Q: What does DFT-LDA give for tetragonal Ru₂YbGe₂(100) (I4/mmm) (d_slab = 4.2 Å) (remark: doubtful: it includes the strain energy of another functional's geometry)?
A: The surface energy is 1.95 J/m2.